When the gas-phase ligand exchange via proton transfer GaF3 + CH3CH(CH3)OH → Ga(CH3CH(CH3)O)F2 + HF is calculated with ωB97X-D3(BJ), the molar reaction entropy Δ_rS at T = 298 K and p = 1 bar is -26.5 J/(mol K) and the ΣZPE(products) − ΣZPE(reactants) is -5.9 kJ/mol.
We ran ωB97X-D3(BJ) on the gas-phase abstraction Rh(MeCp)(chd) + O → Rh(cyclo[C(CH2)CHCHCHCH])(chd) + OH (chd: 1,3-cyclohexadiene) and found that its molar reaction entropy Δ_rS at T = 298 K and p = 1 bar is 24.8 J/(mol K) and its ΣZPE(products) − ΣZPE(reactants) is -14.3 kJ/mol.
When the gas-phase ligand exchange via proton transfer PtF6 + CH3C(O)OH → Pt(CH3C(O)O)F5 + HF is calculated with ωB97X-D3(BJ), the molar reaction entropy Δ_rS at T = 298 K and p = 1 bar is -5.4 J/(mol K) and the ΣZPE(products) − ΣZPE(reactants) is -12.5 kJ/mol.
When the exchange reaction GeCl(CH3)3(g) + Al(CH3)3(g) → Ge(CH3)4(g) + Al(CH3)2Cl(g) is calculated with ωB97X-D3(BJ), the molar reaction entropy Δ_rS at T = 298 K and p = 1 bar is -9.7 J/(mol K) and the ΣZPE(products) − ΣZPE(reactants) is 3.9 kJ/mol.
When the gas-phase conversion of TiCl4 to Ti(PH2)Cl3 via protonolysis by PH3 with release of HCl is calculated with ωB97X-D3(BJ), the molar reaction entropy Δ_rS at T = 298 K and p = 1 bar is 19.9 J/(mol K) and the ΣZPE(products) − ΣZPE(reactants) is -5.1 kJ/mol.
We ran ωB97X-D3(BJ) on the gas-phase oxidative addition Ir(EtCp) + HBr → IrH(EtCp)Br and found that its molar reaction entropy Δ_rS at T = 298 K and p = 1 bar is -166.3 J/(mol K) and its ΣZPE(products) − ΣZPE(reactants) is 13.1 kJ/mol.
When the vapor-phase reaction of the acetylacetonate complex Cu(acac) with SiH4 yielding CuH(SiH3)(acac) (acac: acetylacetonate) is calculated with ωB97X-D3(BJ) (remark: a species has a lower, rearranged form; a species is a high-lying triplet, not what would really form), the molar reaction entropy Δ_rS at T = 298 K and p = 1 bar is -99.5 J/(mol K) and the ΣZPE(products) − ΣZPE(reactants) is -4.0 kJ/mol.
We ran ωB97X-D3(BJ) on the exchange reaction SiH3OCH3(g) + AlH3(g) → SiH4(g) + AlH2(CH3O)(g) and found that its molar reaction entropy Δ_rS at T = 298 K and p = 1 bar is -4.0 J/(mol K) and its ΣZPE(products) − ΣZPE(reactants) is 2.4 kJ/mol.
When the exchange reaction InHF2(g) + SiH4(g) → InH2F(g) + SiH3F(g) is calculated with ωB97X-D3(BJ), the molar reaction entropy Δ_rS at T = 298 K and p = 1 bar is 7.5 J/(mol K) and the ΣZPE(products) − ΣZPE(reactants) is 0.4 kJ/mol.
We ran ωB97X-D3(BJ) on the gas-phase protolysis Rh(hfac)(CO)2 + (CH3)2NNH2 → Rh(CH3N(CH3)NH)(CO)2 + Hhfac (Hhfac: hexafluoroacetylacetone (enol), hfac: hexafluoroacetylacetonate) and found that its molar reaction entropy Δ_rS at T = 298 K and p = 1 bar is 16.5 J/(mol K) and its ΣZPE(products) − ΣZPE(reactants) is 0.4 kJ/mol.
We ran ωB97X-D3(BJ) on the gas-phase abstraction Pt(CH3)2(cod) + Br → Pt(CH2)(CH3)(cod) + HBr (cod: 1,5-cyclooctadiene) and found that its molar reaction entropy Δ_rS at T = 298 K and p = 1 bar is 31.1 J/(mol K) and its ΣZPE(products) − ΣZPE(reactants) is -18.3 kJ/mol.
When the gas-phase reaction Sn(C5Me5)2 → Sn(C5Me5) + C5Me5 is calculated with PBE0-D3(BJ) (remark: not checked against measurements), the ΔS of reaction at T = 298 K and p = 1 bar is 190 J/(mol K).
When the gas-phase reaction SiH2(N(CH3)2)(OH) + H2O → SiH(N(CH3)2)(OH)2 + H2 is calculated with ωB97X-D3(BJ), the molar reaction entropy Δ_rS at T = 298 K and p = 1 bar is -31.6 J/(mol K) and the ΣZPE(products) − ΣZPE(reactants) is -13.4 kJ/mol.
We ran ωB97X-D3(BJ) on the gas-phase conversion of W(OH)3Br2 to W(OH)4Br via protonolysis by H2O with release of HBr and found that its molar reaction entropy Δ_rS at T = 298 K and p = 1 bar is -6.0 J/(mol K) and its ΣZPE(products) − ΣZPE(reactants) is -5.2 kJ/mol.
When the exchange reaction ScHBr2(g) + AlH3(g) → ScH2Br(g) + AlH2Br(g) is calculated with ωB97X-D3(BJ), the molar reaction entropy Δ_rS at T = 298 K and p = 1 bar is 13.0 J/(mol K) and the ΣZPE(products) − ΣZPE(reactants) is -1.5 kJ/mol.
We ran ωB97X-D3(BJ) on the gas-phase protolysis AlCl2F + HF → AlClF2 + HCl and found that its molar reaction entropy Δ_rS at T = 298 K and p = 1 bar is 1.5 J/(mol K) and its ΣZPE(products) − ΣZPE(reactants) is -4.1 kJ/mol.